{"compound": "monoclinic AlGaO3", "method": "HSE", "remark": "doubtful: it includes the strain energy of another functional's geometry", "energy relative to the composition-weighted average of Ga2O3 and Al2O3 in their C2/m forms [meV atom⁻¹]": 18.08}